Comparing methods with experiment: density

AcCl3 (P63/m). In the lab it is 4.81 g/cm³. Calculations give 4.84 g/cm³ with r²SCAN+rVV10, 4.71 g/cm³ with r2SCAN and 4.72 g/cm³ with r²SCANh.

ε-Ag3Sn (Pmmn). Experiment gives 9.93 g/cm³ (Cu3Ti type (oP8)) and 9.83 g/cm³ (aged filings). Calculations give 9.95 g/cm³ with r²SCAN+rVV10, 10.11 g/cm³ with PBEsol and 9.454 g/cm³ with PBE.

Mn2SiSe4 olivine. Experiment gives 4.66 g/cm³ (orthorhombic, X-ray density). Calculations give 4.69 g/cm³ with r2SCAN and 4.78 g/cm³ with r²SCAN+rVV10.

PdBr2 (P21/c). In the lab it is 5.173 g/cm³ (monoclinic, 289 K). Calculations give 5.63 g/cm³ with rev-vdW-DF2 and 5.27 g/cm³ with r2SCAN.

claudetite II (As2O3). In the lab it is 4020 kg/m³, or 4.02 g/cm³ (monoclinic (claudetite II)). Calculations give 4.03 g/cm³ with r²SCAN+U, 4.03 g/cm³ with r2SCAN and 4.13 g/cm³ with HSE06+D3.

gruzdevite (Cu6Hg3Sb4S12). Measurements give 5.88 g/cm³ (gruzdevite, calculated from X-ray cell). Calculations give 5.58 g/cm³ with HSE06 and 5.66 g/cm³ with r2SCAN.

NH4H2PO2 (Cmme). In the lab it is 1.634 g/cm³ (298 K). Calculations give 1.71 g/cm³ with r²SCAN+rVV10, 1.69 g/cm³ with r²SCAN+D4 and 1.4 g/cm³ with PBE.

K2Pb(SO4)2 (R-3m). In the lab it is 4.33 g/cm³ (palmierite, specific gravity), 4.36 g/cm³ (trigonal, powder, calculated from lattice parameters, X-ray) and 4.352 g/cm³ (trigonal, calculated from lattice parameters, X-ray). Calculations give 4.37 g/cm³ with r2SCAN, 4.1 g/cm³ with PBE and 4.24 g/cm³ with HSE06.

Sr3Ga3NbSi2O14 (P321). Experiment gives 4.65 g/cm³ (langasite type, single crystal, 298 K). Calculations give 4.63 g/cm³ with r2SCAN and 4.61 g/cm³ with HSE06.

Cr3Ga4 (C2/m). In the lab it is 7.01 g/cm³ (Fe3Ga4 type, monoclinic, direct density measurement). Calculations give 6.66 g/cm³ with r2SCAN.

chalcopyrite TlCuSe2. In the lab it is 7.11 g/cm³ (chalcopyrite, L.T.) and 7.08 g/cm³ (chalcopyrite). Calculations give 6.615 g/cm³ with PBE, 7.024 g/cm³ with PBEsol and 6.88 g/cm³ with r2SCAN.

CdGeO3 (C2/c). Experiment gives 5.7 g/cm³ (diopside type, direct density measurement). Calculations give 5.94 g/cm³ with r2SCAN, 5.65 g/cm³ with PBE and 5.86 g/cm³ with HSE06.